## monoclinic Al3Ga2InP3As3 (No. 8)
PBEsol+D3(BJ) results
hole effective mass (harmonic mean over directions): 0.216 m_e

## γ-GaSe, Bi_Se defect (site 2 of 2), 1/14 substitution
PBE+D3(BJ) results
a: 3.824 Å
c lattice constant: 23.46 Å
avg. dopant–NN distance (3 neighbors): 2.679 Å
relative change in mean atomic volume: 1.439 %

## rhombohedral HgCdSSe (No. 160), v_S^0 defect, biaxial ε∥ = -3%, (0001) plane in the ordered lattice's basis, cell size 28 atoms
DFT-PBEsol results
average displacement of first-nearest-neighbor atoms away from the defect site: -0.291 Å
maximum host-atom displacement: 0.752 Å

## CaPbTi2O6 (Pmm2)
MACE-MPA-0 (machine-learned potential) results
remark: doubtful: it relaxed to a cell whose proportions differ from the given one's by over 8%
bulk elastic modulus: 78 GPa